Computed values

GGA-PBEsol gives BiBaLiICl₅ (P1, No. 1) a theoretical density of 3.963 g/cc, a mean nearest-neighbour (NN) spacing of 2.646 Å, a cell length a of 6.642 Å, a unit-cell edge length b of 6.808 Å, a lattice parameter c of 6.917 Å and an average distance from Cl to its 3 nearest neighbors of 2.763 Å.
r²SCAN+rVV10 predicts that Si₂SeS (P1, No. 1) has a theoretical density of 2.974 g/cc, a mean nearest-neighbour (NN) spacing of 2.191 Å, a cell length a of 5.205 Å, a unit-cell edge length b of 5.221 Å, a lattice parameter c of 7.153 Å and an average distance from Se to its 2 nearest neighbors of 2.298 Å.
HSE gives the hafnium titanium nitride HfTi₁₁N₁₆ (Pm, No. 6) a theoretical density of 5.516 g/cc, a mean nearest-neighbour (NN) spacing of 1.979 Å, a cell length a of 9.265 Å, a unit-cell edge length b of 3.010 Å, a lattice parameter c of 10.03 Å and a β angle of the conventional unit cell of 90.70 degrees.
r²SCAN predicts that Ni₂Pd₂TiHf₂As₄ (Pm, No. 6) has a theoretical density of 9.534 g/cc, a mean nearest-neighbour (NN) spacing of 2.467 Å, a cell length a of 6.433 Å, a unit-cell edge length b of 3.808 Å, a lattice parameter c of 7.357 Å and a β angle of the conventional unit cell of 90.63 degrees.
r²SCAN predicts that Zr₄CN₂ (Imma, No. 74) has a theoretical density of 6.752 g/cc, a mean nearest-neighbour (NN) spacing of 2.276 Å, a cell length a of 6.580 Å, a unit-cell edge length b of 9.212 Å, a lattice parameter c of 6.571 Å and an average distance from N to its 6 nearest neighbors of 2.291 Å.
r²SCAN predicts that PtPdOCl₂ (C2/c, No. 15) has a theoretical density of 6.312 g/cc, a mean nearest-neighbour (NN) spacing of 2.144 Å, a cell length a of 9.095 Å, a unit-cell edge length b of 9.145 Å, a lattice parameter c of 6.641 Å and a β angle of the conventional unit cell of 132.3 degrees.
GGA-PBEsol gives Ge₆TeS₅ (Cm, No. 8) a theoretical density of 4.857 g/cc, a mean nearest-neighbour (NN) spacing of 2.554 Å, a cell length a of 6.864 Å, a unit-cell edge length b of 11.50 Å, a lattice parameter c of 6.629 Å and a β angle of the conventional unit cell of 108.9 degrees.
r²SCAN predicts that Nb₂CrW₂ intermetallic (C2/m, No. 12) has a theoretical density of 12.65 g/cc, a mean nearest-neighbour (NN) spacing of 2.669 Å, a cell length a of 13.17 Å, a unit-cell edge length b of 4.455 Å, a lattice parameter c of 5.472 Å and a β angle of the conventional unit cell of 98.20 degrees.
r²SCAN predicts that BaGa2O4 (Fd-3m) has a theoretical density of 5.998 g/cc, a mean nearest-neighbour (NN) spacing of 2.114 Å, a cell length a of 9.105 Å and an average distance from Ga to its 6 nearest neighbors of 2.071 Å.
r²SCAN gives Y₃CuZn₂ intermetallic (P4/mmm, No. 123) a theoretical density of 5.798 g/cc, a mean nearest-neighbour (NN) spacing of 3.040 Å and an average distance from Zn to its 8 nearest neighbors of 3.077 Å.
HSE predicts that MgZn3Mo4O16 (C2) has a theoretical density of 5.424 g/cc, a mean nearest-neighbour (NN) spacing of 1.842 Å, a cell length a of 9.403 Å, a unit-cell edge length b of 11.50 Å, a lattice parameter c of 6.752 Å and a β angle of the conventional unit cell of 133.8 degrees.
r²SCAN gives the vanadium tungsten boride VW₃B₈ (P6/mmm, No. 191) a theoretical density of 11.20 g/cc, a mean nearest-neighbour (NN) spacing of 1.951 Å, a cell length a of 6.072 Å, a lattice parameter c of 3.198 Å, an average distance from V to its 12 nearest neighbors of 2.357 Å and an average distance from W to its 12 nearest neighbors of 2.378 Å.
HSE gives Mg4SnTeSe4 (Cm) a theoretical density of 3.736 g/cc, a mean nearest-neighbour (NN) spacing of 2.610 Å, a cell length a of 21.89 Å, a unit-cell edge length b of 4.328 Å, a lattice parameter c of 6.301 Å and a β angle of the conventional unit cell of 100.9 degrees.
r²SCAN gives La₈As₃NS₃ (R3̄m, No. 166) a theoretical density of 5.657 g/cc, a mean nearest-neighbour (NN) spacing of 2.849 Å, a cell length a of 8.448 Å, a lattice parameter c of 20.61 Å and an average distance from As to its 6 nearest neighbors of 3.007 Å.
r²SCAN predicts that Ba₄C₄BrCl (C2, No. 5) has a theoretical density of 4.338 g/cc, a mean nearest-neighbour (NN) spacing of 2.282 Å, a cell length a of 15.69 Å, a unit-cell edge length b of 4.607 Å, a lattice parameter c of 7.719 Å and a β angle of the conventional unit cell of 102.1 degrees.
r²SCAN gives TiNbTaBa₃O₉ (P3m1, No. 156) a theoretical density of 7.204 g/cc, a mean nearest-neighbour (NN) spacing of 2.186 Å, a cell length a of 5.755 Å, a lattice parameter c of 7.052 Å, an average distance from Ta to its 6 nearest neighbors of 2.020 Å and an average distance from Nb to its 6 nearest neighbors of 2.049 Å.